Cs2Sb3O(PO4)3 [P-1, triclinic]
functional: DFT (r2SCAN)
valence-band separation E_v1 − E_v2: 0.12 eV

Hg2SiTe4 [I-4, tetragonal]
functional: r²SCAN+rVV10
valence-band separation E_v1 − E_v2: 0.00 eV

Rb2Li3GaS4 [Ibam, orthorhombic]
functional: DFT (r2SCAN)
valence-band separation E_v1 − E_v2: 0.11 eV

MgGa2Te2Se2 [P1, triclinic]
functional: r²SCAN+rVV10
valence-band separation E_v1 − E_v2: 0.12 eV

C20H26N4O6S2 [P-1, triclinic]
functional: r²SCAN+rVV10
valence-band separation E_v1 − E_v2: 0.12 eV

C14H11F2N3S [P-1, triclinic]
functional: r²SCAN+rVV10
valence-band separation E_v1 − E_v2: 0.03 eV

C26H32N8O6S2 [P-1, triclinic]
functional: r²SCAN+rVV10
valence-band separation E_v1 − E_v2: 0.00 eV

Sr2HgAsP [Cmc2_1, orthorhombic]
functional: r²SCAN+rVV10
valence-band separation E_v1 − E_v2: 0.12 eV